First-principles data

SrRhGa$_{2}$ in Pnma, #62 was studied in DFT-r2SCAN, where its interband ε$_{2}$ at 0.5 eV equals 31, its interband ε$_{2}$ at 0.75 eV equals 44, its interband ε$_{2}$ at 1 eV equals 30, its interband ε$_{2}$ at 1.25 eV equals 25, its interband ε$_{2}$ at 1.5 eV equals 24 and its interband ε$_{2}$ at 2 eV equals 19.
PaP in Fm$\bar{3}$m, #225 was studied in DFT-r2SCAN, where its ⟨q$_{Bader}$⟩(Pa) equals 1.76 e and its ⟨q$_{Bader}$⟩(P) equals -1.76 e.
In$_{3}$Bi$_{2}$ in C2/c, #15 was studied in r2SCAN+rVV10, where its partial DOS of In 5s states at E$_{F}$ per eV and In atom equals 0.11, its partial DOS of In 5p states at E$_{F}$ per eV and In atom equals 0.24, its partial DOS of Bi 6s states at E$_{F}$ per eV and Bi atom equals 0.040 and its partial DOS of Bi 6p states at E$_{F}$ per eV and Bi atom equals 0.34.
Within DFT-r2SCAN, Pd2O3 in Cmmm is found to have an interband ε$_{2}$ at 3 eV of 12 and an interband ε$_{2}$ at 5 eV of 5.5.
Within DFT-r2SCAN, Bi$_{2}$Ga$_{2}$Al$_{2}$O$_{9}$ in Pbam, #55 is found to have a Ga–O nearest-neighbor distance of 1.81 Å, an Al–O nearest-neighbor distance of 1.87 Å and a Bi–O nearest-neighbor distance of 2.13 Å.
Within r2SCAN+rVV10 shifted to the HSE06 gap, Ba3Te2Se in Immm is found to have a calculated absorption onset relative to the band gap of 0.36 eV, a lowest photon energy with direct absorption coefficient α$_{dir}$ ≥ 10 μm⁻¹ of 2.95 eV, a direct-transition absorption coefficient α(589 nm) of 0.00 per μm and an ideal solar conversion efficiency of a 0.5 micron thick PV cell without phonon-assisted absorption of 7.4 %.
Within r2SCAN+U+rVV10, CsRbFe$_{2}$Br$_{8}$ in P$\bar{1}$, #2 is found to have an energy above hull (E$_{hull}$) of 33 meV per atom and a ρ$_{calc}$ of 3.55 g/cc.
Within DFT-r2SCAN, LaIrAuSn2 in P21/m is found to have a volume-specific absorption cross-section σ$_{abs}$/V of a small sphere in H₂O (400–700 nm) of 20 μm²/μm³ and a volume-specific absorption cross-section σ$_{abs}$/V of a small sphere in H₂O (700–1350 nm) of 6.8 μm²/μm³.
Within r2SCAN + SOC, Ca2MgSbAs in Cmc21 is found to have a spin splitting ΔE$_{VB}$ of 16 meV, a valence-band spin-splitting strength α$_{v}$ of 0.43 eV Å and a conduction-band spin splitting of 0.00 meV.
Within r2SCAN+U, LiFe(AsO$_{4}$)(CO$_{3}$) in P1, #1 is found to have a ⟨q$_{Bader}$⟩(Li) of 0.92 e, a ⟨q$_{Bader}$⟩(Fe) of 2.00 e, a ⟨q$_{Bader}$⟩(C) of 2.43 e, a ⟨q$_{Bader}$⟩(As) of 2.85 e and a ⟨q$_{Bader}$⟩(O) of -1.17 e.
Within DFT-r2SCAN, Zn$_{7}$Sb$_{2}$O$_{12}$ in C2/c, #15 is found to have a Zn–O nearest-neighbor distance of 1.92 Å and a Sb–O nearest-neighbor distance of 1.96 Å.
Rb$_{12}$Au$_{6}$O in R$\bar{3}$, #148 was studied in DFT-r2SCAN, where its resistivity × MFP, worst axis equals 71.3 ×10⁻¹⁶ Ω m².
Within DFT-r2SCAN, Ti$_{4}$PdAl$_{5}$ in P4/mmm, #123 is found to have a magnetic moment per atom of 0.00 μB/atom.
Sr$_{2}$CaZn$_{4}$Ga$_{3}$ in P$\bar{4}$m2, #115 was studied in DFT-r2SCAN, where its average volume of strontium atoms by Bader partitioning equals 20.3 Å^3, its average volume of calcium atoms by Bader partitioning equals 14.9 Å^3, its average volume of zinc atoms by Bader partitioning equals 23.0 Å^3 and its average volume of gallium atoms by Bader partitioning equals 25.9 Å^3.
Within DFT-r2SCAN, Mg2Pt3Cu in Cmmm is found to have a shear modulus of 69.0 GPa, an elastic modulus (E) of 181 GPa, a negative ratio of transverse to axial strain of 0.31, a ρ$_{calc}$ of 13.1 g/cc, a bulk modulus under hydrostatic loading of 160 GPa and an elastic anisotropy (universal index) of 0.91.
K$_{2}$TlNbO$_{4}$ in Fmm2, #42 was studied in r2SCAN shifted to the HSE06 gap, where its index of refraction for a-polarized light (589 nm) equals 1.94, its n$_{b}$(589 nm) equals 1.88 and its refractive index at 589 nm for light polarized along c equals 1.84.